First-principles data

Formula  Space group  Case  Functional  Remark  Result  experimental value
NaLiMgCoF₆  R3, #146  -  DFT (PBEsol)  -  net magnetization 0.3 μ_B/atom  -
MoRuGe₄  P2₁/m, #11  (100) surface, 18.9 Å thick film  r2SCAN meta-GGA  -  E_surf 1.2 J/m²  -
Al₄PAsSb₂  P3m1, #156  -  DFT (PBEsol)  -  lowest Γ-point phonon frequency excluding acoustic modes (imaginary reported as negative) 39.69 cm-1  -
Bi3GaO6  P21/c  -  r2SCAN meta-GGA  -  lowest Γ-point phonon frequency excluding acoustic modes (imaginary reported as negative) -51.50 cm-1  -
AgInTe₂ (silver indium telluride)  I4̄2d, #122  -  r2SCAN0  -  theoretical largest eigenvalue gap in the neighborhood of the Fermi level 1.792 eV; theoretical HOMO-LUMO energy gap ΔE_HL 1.792 eV  band gap 0.95 eV (chalcopyrite)
HfZrSe₂Te₂  P3̄m1, #164  Sb_Se center (next to 3 Hf), 1-in-16 replacement  HSE06+D3(BJ)  -  D(E) averaged from about 0.4 eV below to about 0.4 eV above E_F 0.131 states/eV per atom  -
AlBiO₃  C2/m, #12  -  r2SCAN meta-GGA  -  volume 12 A^3/atom  -
Ti₄SnN₂O  P6̄m2, #187  Nᵢ⁰ center, 32 atoms per supercell, pure elements as reference  TM  doubtful: it includes the strain energy of another functional's geometry  energy of formation 1.0 eV  -
Pd12AlCd3  Im-3m  -  PET-OMat-S (machine-learned potential)  -  B_0 138 GPa  -
Hf₅CN₄  C2/m, #12  -  r2SCAN meta-GGA  -  D(E) averaged from about 0.2 eV below to about 0.2 eV above E_F 0.261 states/eV per atom  -
TiCoNiCu  -  (110) slab, approximately 8 Å thick, with Al on the outermost Cu sites  DFT (PBEsol)  -  ⟨d_NN⟩ 2.401 angstrom; thickness d from the bottommost to the topmost atom 6.806 angstrom; d_NN between a substituted site and the rest of the film 2.477 angstrom  -
NaAg₂TlSe₂  P3̄m1, #164  As_Se center, 1-in-18 replacement  rVV10  doubtful: it includes the strain energy of another functional's geometry  substitutional energy 1.3 eV  -
Mg₃RhPt₂  P3̄m1, #164  -  TM  -  D(E) averaged from about 0.4 eV below to about 0.4 eV above E_F 0.245 states/eV per atom  -
Mg₂NbIr  F4̄3m, #216  Mg_Nb⁰ center, 64 atoms per supercell, pure elements as reference  DFT-LDA  doubtful: it includes the strain energy of another functional's geometry  energy of formation 0.6 eV  -
WMn₂Ga  P4/mmm, #123  -  PET-OMat-S (machine-learned potential)  -  B_0 222 GPa  -
V₆IrAu  Pm3̄, #200  v_Au⁰ center, 32-atom supercell  HSE06 hybrid DFT  -  D(E) averaged from about 0.4 eV below to about 0.4 eV above E_F 0.833 states/eV per atom  -
CuP4  -  (010) film, about 7 Å thick, with Sb for the outermost P  r2SCAN meta-GGA  -  theoretical bandgap energy 0.0 eV  -
Au3Cu7Ga4  P-1  neutral Ga vacancy (next to 4 Au and 6 Cu), 28-atom cell, from the pure elements  r2SCAN meta-GGA  -  energy of formation 1.0 eV  -
TiMoAl₂  Imm2, #44  (010) surface, 8.4 Å thick film  DFT (PBEsol)  -  vacuum work function 4.4 eV  -
SiO₂ (silica)  Ibam, #72  -  r2SCAN meta-GGA  -  lattice parameter a 4.849 angstrom; unit-cell edge length b 10.77 angstrom; lattice parameter c 8.929 angstrom  -
CaLaPTe  R3m, #160  (112̄0) surface, 10.8 Å thick film  r2SCAN meta-GGA  -  electron affinity 3.0 eV  -
Ca₂RhAl₃  P6₃/mmc, #194  V_Ca⁰ center, 36 atoms per supercell, pure elements as reference  r2SCAN+D3(BJ)-ATM+SOC  -  energy of formation 2.4 eV  -
Cd₃HgSeTe₃  Cm, #8  -  r2SCAN+rVV10  -  heat of formation -0.4 eV per atom  -
Cs₂PtF₆ (cesium hexafluoroplatinate(IV))  P3̄m1, #164  (101̄0) surface, 10.7 Å thick film  PET-MAD-S 1.6 (machine-learned potential)  -  E_surf 0.2 J/m²  -